First-principles data

tetragonal VZrTa2Ge2 [#107] | r2SCAN meta-GGA | theoretical E_gap 0.0 eV
rock-salt NaBr [Fm-3m], +3.38% shear strain between [110] and [001] | r2SCAN meta-GGA | theoretical E_gap 4.9 eV; vs lab value: unstrained NaBr (rock-salt, Fm-3m): band gap 7.5 eV (approximate)
YLiSSe [Cmm2] | r2SCAN+SOC | theoretical E_gap 2.3 eV
tetragonal Ti2Ta2Ru [#139] | HSE06 hybrid DFT | theoretical E_gap 0.0 eV
tetragonal RbBr2 [#139] | evGW0@PBEsol | theoretical E_gap 4.9 eV
monoclinic Sr5MgO6 [#12], +1% (100) biaxial strain | HSE06 hybrid DFT | theoretical E_gap 4.9 eV
monoclinic Ge2Bi2Te3Se3 [#8] | r2SCAN+rVV10 | theoretical E_gap 0.5 eV
Li2ScF5 [Immm], at 6 GPa | HSE06 hybrid DFT | theoretical E_gap 8.5 eV
In3AlAs4 [Pm], on the lattice of In3AlSb4 | WC | theoretical E_gap 0.0 eV
trigonal Al6PAs2Sb3 [#156], under biaxial strain of +1.5% in the (0001) plane, other dimensions fixed | M05 | theoretical E_gap 1.5 eV
tetragonal Rb2K2Na4SeS3 [#107] | r2SCAN meta-GGA | theoretical E_gap 2.9 eV
BaSiP2O8 [C2/m] | evGW@r2SCAN | theoretical E_gap 8.8 eV